According to DFT-r2SCAN, nitrogen substituting for oxygen in amorphous indium gallium zinc oxide (In:Ga:Zn = 4:2:3) (O site originally coordinated by Zn (1.94 Å) and three In (2.12, 2.24 and 2.28 Å)) (remark: a learned potential made the glass; not checked against measurements, and a related check on crystals missed; one site in one model) has a transition level above valence band (+1/-1) of 0.39 eV.
At the DFT-r2SCAN level, one N atom replacing one O atom in a-Ga₂O₃ (Ga–O bond distances of 1.81, 1.87 and 1.92 Å at this oxygen site before the defect is introduced) (remark: a learned potential made the glass; not checked against measurements, and a related check on crystals missed; one site in one model) shows a transition level above valence band (+1/-1) of 0.93 eV.
According to DD-r²SCAN, the vacancy–oxygen complex (V_Si–Oᵢ) in Si-I (charge-state-specific ground-state geometry) has a transition level above valence band (+1/0) of 0.03 eV, a pressure coefficient of the transition level's height above the valence band (+1/0) of -59 meV/GPa and a pressure coefficient of the transition level's depth below the conduction band (+1/0) of 42 meV/GPa.
According to DD-RSH-CAM, nitrogen on the selenium site (N_Se) in rhombohedral InSe (3a site, CN = 3 (In), d_avg = 2.65 Å) (remark: this method missed its lab check) has a transition level above valence band (0/-1) of 0.54 eV and a transition level below conduction band (0/-1) of 0.90 eV.
At the DD-RSH-CAM level, silicon on the nitrogen site (Si_N) in wurtzite GaN (P6₃mc, No. 186) (remark: this method missed its lab check) shows a transition level above valence band (+3/+1) of 1.28 eV, a transition level below conduction band (+3/+1) of 2.36 eV, a transition level above valence band (+1/0) of 1.61 eV, a transition level below conduction band (+1/0) of 2.02 eV, a transition level above valence band (0/-1) of 2.14 eV and a transition level below conduction band (0/-1) of 1.50 eV. Experiment gives GaN (P63mc) a defect level below the conduction band of 27 meV, or 0.027 eV (for Si, donor, dilute limit) and a defect level above the valence band of 224 meV (for Si, acceptor on N site, low concentration). Experiment gives GaN (wurtzite, P63mc) a defect level below the conduction band of 29 meV (for Si, donor, infrared spectroscopy).
At the DFT-HSE06 level, C on B's site beside C on N's site in free-standing monolayer h-BN (remark: such values missed their lab check) shows a transition level above valence band (+1/0) of -0.03 eV and a transition level relative to the vacuum level (+1/0) of -6.60 eV.
At the dielectric-dependent range-separated hybrid r²SCAN level, freestanding monolayer 2H-WSe₂ with N₂ at the Se site (remark: the same atoms are lower as another defect; such values missed their lab check) shows a transition level above valence band (-1/-2) of 2.69 eV, a transition level below conduction band (-1/-2) of -0.11 eV and a transition level relative to the vacuum level (-1/-2) of -3.08 eV.
At the DFT-HSE06 level, P on O's site in α-quartz SiO2 (P3221) (net spin 1 μB at charge +4 and 0 μB at charge +3, in a metastable form at charge +3) (remark: it has rearranged away from the named sites; one charge is never the lowest (negative U); a lower electronic state was found; an unsure charge correction) shows a transition level above valence band (+4/+3) of 3.24 eV and a transition level below conduction band (+4/+3) of 4.59 eV.
According to DD-RSH-CAM, tungsten on the tin site (W_Sn) in rutile SnO₂ (P4₂/mnm, No. 136) (remark: spin-orbit coupling matters here, and is left out; less sure for a partly filled d or f shell; the host's gap may be too wide) has a transition level above valence band (+2/+1) of 2.74 eV and a transition level below conduction band (+2/+1) of 1.40 eV.
At the DFT-HSE06 level, zinc atom replacing molybdenum in a free-standing 2H-MoTe₂ monolayer (remark: the defect holds the carrier little better than the perfect sheet does; a charge is only barely stable; such values missed their lab check) shows a transition level above valence band (-1/-2) of 1.47 eV, a transition level below conduction band (-1/-2) of 0.09 eV and a transition level relative to the vacuum level (-1/-2) of -3.74 eV.
According to r²SCAN with HSE06 band edges, phosphorus on the fluorine site (P_F) in fluorite CaF₂ (remark: an unsure finite-size correction; the host's gap may be too narrow) has a transition level above valence band (+4/+2) of 3.77 eV and a transition level below conduction band (+4/+2) of 5.68 eV.
According to rev-vdW-DF2, Nb substituting for Mo in an isolated 2H-MoS₂ monolayer biaxially compressed by 2% (remark: such values missed their lab check) has a transition level above valence band (0/-1) of 0.47 eV, a transition level below conduction band (0/-1) of 1.34 eV and a transition level relative to the vacuum level (0/-1) of -5.59 eV.